LAK on r²SCAN geometries predicts that an H atom (of a hydroxyl; nearest O at 0.971 and 1.96 Å; its O has Ga at 2.02 Å (which has 5 O), Ga at 2.08 Å (4 O), Zn at 2.10 Å (5 O)) at an O vacancy holding two H (charge +2; as one H on metal and a hydroxyl; the missing O was bonded to 1 In and 2 Ga; nearest metals Ga at 1.9 Å, Ga at 2.1 Å, In at 2.3 Å, Zn at 2.9 Å and Zn at 3.1 Å) in amorphous InGaZnO4 (remark: such values missed their lab check, which had only other elements; a learned potential made the glass; includes a lasting rearrangement of the glass) has a ²H quadrupole coupling constant C_Q of 0.276 MHz and an EFG tensor asymmetry of 0.04.